Computed values

cyclo[CH(O)CHCH2CH2CHCH]_ad + O_ad → cyclo[CH(O)CHCHCH2CHCH]_ad + OH_ad on the (100) surface of Ir by r²SCAN+rVV10//rev-vdW-DF2 (remark: the same calculation in rev-vdW-DF2 missed its lab check) -> transition-state energy relative to the separately adsorbed reactants 1.24 eV
Si-N bond breaking by H2O (NH3-assisted, aqueous, Si3N4 cluster model Si(NHSiH3)F2-NHSiH3), explicit solvation by 3 further H2O, 1 mol dm⁻³ etchant, by an associative mechanism by LC-ωPBE-D3(BJ)/SMD//B3LYP-D4 (remark: this method missed its lab check) -> relative Gibbs energy of the post-reaction complex (25 °C, separated reactants as zero) -40.8 kJ/mol
regular Si-O bond near the Al2O3/Si(001) interface, 0.0 Å into the Si from interface 1, the upper (001) face of Si against Al2O3, total charge 0, reaction: Si-O + HF → Si-F + H-O by r²SCAN + harmonic transition-state theory (remark: one path at one site in one model; only H's modes are counted, with one too many at the saddle; no tunnelling; not checked against measurements) -> ratio of forward rate constants for H and D, kf(H)/kf(D), at 125 °C 1.4, ratio of forward rate constants for H and D, kf(H)/kf(D), at 400 °C 1.2, hydrogen-to-deuterium isotope effect on the backward reaction rate at 125 °C 2.0, hydrogen-to-deuterium isotope effect on the backward reaction rate at 400 °C 1.5
a-InGaZnO (In:Ga:Zn = 3:1:1), In atom (bonded to 6 O; 3.67 Å from the defect) (the higher in coupling of 2 such) at an O vacancy with one H 2.7 Å away (charge -1; as H on metal; the missing O was bonded to 2 In and 1 Ga; the metals nearest to the vacant site are In at 1.5 Å, Ga at 1.7 Å, In at 2.9 Å, Zn at 3.2 Å and In at 3.3 Å) by LAK on r²SCAN geometries (remark: such values missed their lab check, which had only other elements; a learned potential made the glass; metals trap two of the electrons, and in HSE06 such forms are almost never as stable as charge +1; includes a lasting rearrangement of the glass) -> ¹¹⁵In nuclear quadrupole coupling constant (C_Q) 239 MHz
Ge, complex of an O interstitial and N on a lattice site (O(i)–N(Ge)), at the measured lattice, charge 0, spin 1/2, about C1 symmetry, nucleus: O with 2 Ge at 1.77 to 1.80 Å, part of the defect, 3.48 Å from the atom with the most spin by r²SCAN on HSE06 geometries (remark: rough, as it's sensitive to the k-mesh; in a test radical the isotropic part was over 25% off the all-electron value) -> isotropic ¹⁷O HFCC -3.15 MHz, anisotropic part b of the ¹⁷O hyperfine interaction (A∥ = a_iso + 2b) -0.81 MHz
•C≡C3 dangling-bond defect centered on a top-layer Si site near the SiO2/4H-SiC{0001} interface (model 4), 0.9 Å into the 4H-SiC from interface 1, the Si face, (0001), of 4H-SiC against SiO2, total charge 0, reaction: C-Cl + H2O → C-OH + HCl by RPBE (remark: one path at one site in one model; an end point may not be fully relaxed; not checked against measurements) -> backward barrier 2.17 eV
hydroxylated monoclinic HfO2(-111), with 2.3 terminal OH and 2.3 bridging OH per nm², reaction O-H* + SiH2Me2 → O-SiHMe2* + H2 (first ligand exchange), 1.31 nm² cell by r²SCAN+rVV10 (remark: not checked against measurements; other bonds change too) -> final-state energy with the by-product desorbed, referenced to the isolated reactants -0.64 eV, energy of the adsorbed products relative to the separated reactants, prior to desorption -0.80 eV, energy change on desorption of the product molecule (adsorbed → gas) 0.15 eV
one Mg atom on suspended single-layer 1H-MoSe2 with a vacancy cluster of one Mo plus three nearest-neighbour Se atoms, cut from the top face by rev-vdW-DF2 on r²SCAN+rVV10 geometries (remark: the same calculation in r2SCAN+rVV10 missed its lab check) -> binding strength at the deepest site, measured from the isolated atom (positive if bound) 2.32 eV, saddle-point energy for permeation relative to the free atom -1.99 eV, ΔE at the most stable site, relative to an adatom on the defect-free sheet -1.98 eV, energy of the penetration transition state referenced to the adatom on the pristine sheet -1.65 eV